Simulation summary

* CsInSe₃(010) (space group P2₁/c, No. 14), 11.8 Å film: LDA ionization potential 4.89 eV
* ScSbSe2Te (space group R3m), sheet, 2 layers: LDA (remark: doubtful) ionization potential 5.83 eV
* RbK₅Cl₆(010) (space group C2/m, No. 12), 13.4 Å film: GGA-PBE ionization potential 5.83 eV
* LaSi₂NbO₈(100) (space group I4̄m2, No. 119), 6.9 Å film: HSE06@PBE ionization potential 8.36 eV
* ordered Cd₀.₅Hg₀.₅Te(100) (space group Pmn2₁, No. 31), 4.6 Å film: HSEsol ionization potential 5.89 eV
* GaAl₃N₃P(112̄0) (space group P3m1, No. 156), 8.3 Å film: GGA-PBE ionization potential 4.57 eV
* HAlSO, 2D slab: GGA-PBEsol ionization potential 5.66 eV
* zinc-blende SnC(110), 3.6 Å film, hydrogen-capped: GGA-PBE ionization potential 4.91 eV
* Bi₂Te₂Se (space group R3̄m, No. 166), 2D slab, 1 layer: PBE+D3(BJ) ionization potential 5.37 eV
* TaWS4 (space group Cm), sheet, 1 layer: vdW-DF-cx ionization potential 5.88 eV
* rock-salt RbCl(001) (space group Fm3̄m, No. 225), 6.5 Å film: vdW-DF-cx ionization potential 5.81 eV
* SnSSe (space group C2/m, No. 12), 2D slab, 3 layers: RPBE+D3 ionization potential 6.07 eV
* cubic K2PtBr6 (space group Fm-3m), (111) surface, 17.3 Å film: SCAN ionization potential 6.52 eV
* GaAs(110), 6.1 Å film: GGA-PBE ionization potential 5.00 eV [experiment: ionisation energy = 5.47 eV (single crystal, (110) face, cleaved surface, photoelectric yield spectra)]
* ordered GeS₀.₂₅Se₀.₂₅Te₀.₅ (space group Pm, No. 6), 2D slab, 2 layers: r²SCAN (remark: doubtful) ionization potential 4.38 eV
* ordered Sn₀.₅Ge₀.₅O₂(010) (space group Cmmm, No. 65), 6.6 Å film: GGA-PBE ionization potential 7.67 eV